Calculations on the reaction Ge2H6(g) → GeH3* + GeH3* (dissociative adsorption) at two neighbouring rebonded atoms at a step's foot (bare Si and bare Si) on otherwise H-terminated Si(001)-(2×1) with rebonded SB steps (surface supercell of 4.73 nm²) with r2SCAN+rVV10 yield a Ge-Si distance at the transition state (a bond that the reaction forms, shorter of two) of 2.74 Å, a Ge-Si distance at the transition state (a bond that the reaction forms, longer of two) of 3.09 Å, a Ge-Ge distance at the transition state (a bond that the reaction breaks) of 2.53 Å and a lower bound on the transition state's imaginary frequency of 159 cm-1.